Relaxed structures from a DFT study of Ge on Ga's site next to N on O's site in Ga2O3 (C2/m); at a 4-fold site of Ga and a 4-fold site of O

They can include metastable forms, forms that only their symmetry keeps from distorting, and reference structures, such as a clean host or a free molecule. Many lattices were held, and may come from another functional. Learned potentials proposed many of the starting structures, and made any amorphous part.

A supercell with the defect (31 Ga, 1 Ge, 1 N and 47 O atoms), relaxed in r2SCAN:
80
Lattice="-7.5171 -1.5199 5.6388 -6.1283 7.5996 -0.0022 -4.7395 -7.5996 -5.6432" pbc="T T T"
O -8.84 -3.052 -5.299
Ga -6.941 -6.085 -4.591
Ga -6.946 -3.047 -4.604
O -5.036 -6.079 -4.277
O -11.164 -1.529 -4.283
Ga -4.049 -4.552 -3.995
Ga -10.158 -3.038 -3.967
Ga -10.179 -0.006 -3.994
O -7.316 -1.518 -3.451
O -7.306 -7.606 -3.434
O -7.308 -4.561 -3.437
O -9.662 -6.083 -2.193
O -9.677 -3.036 -2.198
O -3.587 -1.502 -2.205
O -9.708 -0.025 -2.23
O -9.711 3.071 -2.233
Ga -6.816 -4.558 -1.664
Ga -12.964 -3.06 -1.693
Ga -6.861 -1.515 -1.677
Ga -12.948 0 -1.659
Ge -6.883 1.524 -1.618
O -11.951 -4.568 -1.379
O -5.845 -3.016 -1.388
O -11.977 -1.538 -1.385
O -5.867 0.059 -1.419
O -11.946 1.52 -1.382
O -5.863 2.988 -1.415
Ga -10.011 1.523 -1.068
Ga -10.043 -7.6 -1.043
Ga -10.041 -4.557 -1.047
Ga -3.935 -3.036 -1.047
Ga -10.067 -1.517 -1.041
Ga -3.904 0.007 -1.041
O -8.151 -4.56 -0.352
O -14.293 -3.053 -0.368
O -8.165 -1.538 -0.361
O -2.024 0.006 -0.356
N -8.162 1.523 -0.369
O -8.166 4.592 -0.372
O -14.278 0 -0.322
O -4.101 -1.496 0.343
O -10.251 -0.036 0.343
O -4.095 1.521 0.347
O -10.251 3.08 0.338
O -10.204 -6.09 0.365
O -10.221 -3.05 0.354
O -16.337 -1.512 0.359
Ga -8.328 -3.019 1.043
Ga -14.452 -1.534 1.029
Ga -8.321 0.039 1
Ga -14.446 1.541 1.037
Ga -8.322 3.002 0.996
Ga -8.333 6.069 1.041
O -12.56 -4.552 1.357
O -6.423 -3.032 1.388
O -12.564 -1.52 1.382
O -6.402 -0.002 1.395
O -12.553 1.519 1.386
O -6.402 3.043 1.391
Ga -11.558 -3.038 1.655
Ga -5.415 -1.52 1.675
Ga -11.55 -0.003 1.658
Ga -5.417 1.521 1.68
Ga -11.551 3.045 1.654
O -8.691 -4.552 2.201
O -8.69 -1.497 2.189
O -8.734 1.521 2.221
O -8.697 4.536 2.178
O -14.792 0.003 2.276
O -11.086 -0.003 3.437
O -11.107 3.027 3.438
O -11.055 6.076 3.445
Ga -8.214 -1.512 3.959
Ga -8.214 1.514 3.969
Ga -14.359 3.051 3.969
O -7.208 -0.001 4.269
O -13.346 4.559 4.257
Ga -11.419 1.511 4.594
Ga -11.438 4.555 4.59
O -9.546 1.516 5.288

A supercell with the defect (31 Ga, 1 Ge, 1 N and 47 O atoms), relaxed in HSE06:
80
Lattice="-7.5171 -1.5199 5.6388 -6.1283 7.5996 -0.0022 -4.7395 -7.5996 -5.6432" pbc="T T T"
O -8.837 -3.054 -5.291
Ga -6.935 -6.086 -4.59
Ga -6.942 -3.049 -4.604
O -5.028 -6.078 -4.279
O -11.156 -1.528 -4.289
Ga -4.052 -4.551 -3.994
Ga -10.163 -3.037 -3.971
Ga -10.181 -0.005 -3.994
O -7.294 -1.52 -3.451
O -7.28 -7.606 -3.432
O -7.284 -4.563 -3.436
O -9.686 -6.083 -2.194
O -9.701 -3.035 -2.201
O -3.614 -1.501 -2.206
O -9.729 -0.024 -2.23
O -9.733 3.072 -2.232
Ga -6.81 -4.559 -1.663
Ga -12.957 -3.059 -1.691
Ga -6.857 -1.517 -1.677
Ga -12.942 0 -1.656
Ge -6.882 1.524 -1.617
O -11.955 -4.567 -1.373
O -5.851 -3.016 -1.383
O -11.983 -1.537 -1.38
O -5.878 0.061 -1.414
O -11.951 1.52 -1.376
O -5.874 2.985 -1.41
Ga -10.01 1.524 -1.07
Ga -10.046 -7.601 -1.043
Ga -10.044 -4.555 -1.049
Ga -3.939 -3.036 -1.045
Ga -10.07 -1.515 -1.042
Ga -3.904 0.007 -1.042
O -8.154 -4.561 -0.363
O -14.295 -3.054 -0.379
O -8.168 -1.539 -0.372
O -2.025 0.007 -0.367
N -8.166 1.523 -0.375
O -8.169 4.594 -0.382
O -14.281 -0.001 -0.33
O -10.25 3.084 0.35
O -10.202 -6.09 0.375
O -10.22 -3.05 0.364
O -16.334 -1.512 0.368
O -4.098 -1.493 0.353
O -10.251 -0.04 0.353
O -4.089 1.521 0.355
Ga -8.325 -3.017 1.043
Ga -14.451 -1.536 1.029
Ga -8.318 0.043 0.999
Ga -14.446 1.543 1.037
Ga -8.319 2.999 0.997
Ga -8.328 6.067 1.042
O -12.554 -4.552 1.354
O -6.418 -3.03 1.384
O -12.562 -1.521 1.378
O -6.394 0 1.389
O -12.551 1.518 1.382
O -6.394 3.043 1.384
Ga -11.564 -3.038 1.653
Ga -5.421 -1.518 1.672
Ga -11.558 -0.004 1.655
Ga -5.419 1.521 1.677
Ga -11.56 3.044 1.652
O -8.668 -4.551 2.201
O -8.665 -1.497 2.19
O -8.709 1.52 2.226
O -8.67 4.536 2.179
O -14.778 0.003 2.283
O -11.111 -0.003 3.434
O -11.133 3.025 3.437
O -11.079 6.075 3.444
Ga -8.207 -1.513 3.96
Ga -8.206 1.514 3.973
Ga -14.356 3.05 3.97
O -7.212 -0.002 4.274
O -13.352 4.557 4.261
Ga -11.419 1.509 4.592
Ga -11.441 4.553 4.587
O -9.546 1.516 5.279

A supercell with the defect (31 Ga, 1 Ge, 1 N and 47 O atoms), relaxed in PBEsol:
80
Lattice="-7.5171 -1.5199 5.6388 -6.1283 7.5996 -0.0022 -4.7395 -7.5996 -5.6432" pbc="T T T"
O -8.84 -3.052 -5.3
Ga -6.938 -6.086 -4.589
Ga -6.944 -3.048 -4.603
O -5.031 -6.078 -4.274
O -11.16 -1.528 -4.282
Ga -4.047 -4.551 -3.991
Ga -10.157 -3.038 -3.966
Ga -10.176 -0.006 -3.99
O -7.323 -1.52 -3.453
O -7.311 -7.606 -3.434
O -7.314 -4.562 -3.438
O -9.656 -6.083 -2.193
O -9.67 -3.036 -2.198
O -3.581 -1.503 -2.205
O -9.697 -0.024 -2.228
O -9.701 3.071 -2.23
Ga -6.815 -4.56 -1.666
Ga -12.963 -3.059 -1.695
Ga -6.864 -1.518 -1.68
Ga -12.948 0 -1.661
Ge -6.888 1.524 -1.619
O -11.953 -4.567 -1.379
O -5.848 -3.017 -1.39
O -11.979 -1.537 -1.387
O -5.87 0.054 -1.421
O -11.947 1.52 -1.384
O -5.866 2.991 -1.416
Ga -10.012 1.523 -1.067
Ga -10.045 -7.601 -1.045
Ga -10.043 -4.556 -1.049
Ga -3.937 -3.035 -1.048
Ga -10.068 -1.516 -1.044
Ga -3.904 0.007 -1.043
O -8.15 -4.559 -0.352
O -14.292 -3.053 -0.369
O -8.165 -1.537 -0.36
O -2.023 0.006 -0.356
N -8.167 1.523 -0.362
O -8.166 4.592 -0.37
O -14.278 0 -0.322
O -4.101 -1.496 0.342
O -10.253 -0.036 0.343
O -4.094 1.52 0.346
O -10.253 3.08 0.339
O -10.205 -6.09 0.364
O -10.222 -3.05 0.354
O -16.337 -1.512 0.357
Ga -8.327 -3.018 1.045
Ga -14.451 -1.536 1.029
Ga -8.32 0.041 1.003
Ga -14.446 1.542 1.038
Ga -8.32 3.001 0.999
Ga -8.33 6.068 1.043
O -12.557 -4.552 1.358
O -6.421 -3.03 1.389
O -12.562 -1.521 1.383
O -6.399 0 1.395
O -12.552 1.52 1.387
O -6.399 3.043 1.391
Ga -11.558 -3.038 1.656
Ga -5.415 -1.518 1.676
Ga -11.553 -0.003 1.659
Ga -5.415 1.521 1.681
Ga -11.554 3.045 1.656
O -8.698 -4.551 2.199
O -8.695 -1.496 2.188
O -8.742 1.521 2.224
O -8.701 4.536 2.177
O -14.802 0.003 2.271
O -11.083 -0.003 3.436
O -11.102 3.027 3.439
O -11.049 6.076 3.446
Ga -8.214 -1.513 3.957
Ga -8.212 1.514 3.969
Ga -14.362 3.052 3.967
O -7.21 -0.002 4.268
O -13.35 4.558 4.256
Ga -11.419 1.51 4.591
Ga -11.441 4.554 4.587
O -9.544 1.515 5.289

A supercell with the defect (31 Ga, 1 Ge, 1 N and 47 O atoms), relaxed in RPBE:
80
Lattice="-7.5171 -1.5199 5.6388 -6.1283 7.5996 -0.0022 -4.7395 -7.5996 -5.6432" pbc="T T T"
O -8.852 -3.053 -5.313
Ga -6.949 -6.085 -4.581
Ga -6.954 -3.048 -4.595
O -5.041 -6.079 -4.261
O -11.169 -1.529 -4.268
Ga -4.043 -4.552 -3.99
Ga -10.151 -3.037 -3.963
Ga -10.173 -0.006 -3.988
O -7.361 -7.606 -3.427
O -7.363 -4.562 -3.431
O -7.371 -1.519 -3.448
O -9.606 -6.083 -2.199
O -9.619 -3.036 -2.204
O -3.529 -1.503 -2.212
O -9.647 -0.025 -2.236
O -9.651 3.07 -2.239
Ga -6.82 -4.56 -1.669
Ga -12.971 -3.061 -1.699
Ga -6.87 -1.517 -1.683
Ga -12.954 0 -1.663
Ge -6.892 1.524 -1.617
O -11.946 -4.568 -1.392
O -5.839 -3.015 -1.407
O -11.972 -1.539 -1.403
O -5.863 0.056 -1.433
O -11.939 1.519 -1.399
O -5.859 2.989 -1.427
Ga -10.035 -7.6 -1.053
Ga -10.033 -4.557 -1.057
Ga -3.927 -3.036 -1.059
Ga -10.059 -1.518 -1.053
Ga -3.897 0.006 -1.051
Ga -10.001 1.522 -1.073
O -14.282 -3.053 -0.356
N -8.156 1.523 -0.351
O -8.156 4.589 -0.357
O -8.138 -4.557 -0.339
O -8.154 -1.535 -0.347
O -14.267 0.001 -0.309
O -2.014 0.005 -0.342
O -10.231 -3.05 0.34
O -16.347 -1.511 0.346
O -4.114 -1.496 0.328
O -10.264 -0.034 0.327
O -4.107 1.521 0.334
O -10.264 3.077 0.322
O -10.213 -6.09 0.352
Ga -14.458 -1.535 1.038
Ga -8.329 0.042 1.009
Ga -14.454 1.542 1.048
Ga -8.329 3.001 1.004
Ga -8.335 -3.018 1.054
Ga -8.342 6.069 1.053
O -12.564 -4.552 1.371
O -6.428 -3.03 1.403
O -12.567 -1.522 1.396
O -6.408 -0.001 1.413
O -12.558 1.521 1.401
O -6.409 3.044 1.409
Ga -11.55 -3.039 1.658
Ga -5.409 -1.519 1.68
Ga -11.545 -0.002 1.661
Ga -5.41 1.522 1.685
Ga -11.544 3.046 1.658
O -8.746 -4.55 2.207
O -8.746 -1.495 2.194
O -8.794 1.521 2.228
O -8.755 4.535 2.182
O -14.841 0.003 2.28
O -11.034 -0.003 3.43
O -11.054 3.029 3.433
O -10.999 6.076 3.44
Ga -8.222 -1.512 3.954
Ga -8.219 1.514 3.963
Ga -14.367 3.052 3.966
O -13.343 4.56 4.245
O -7.204 -0.002 4.255
Ga -11.411 1.511 4.584
Ga -11.432 4.556 4.581
O -9.534 1.515 5.3
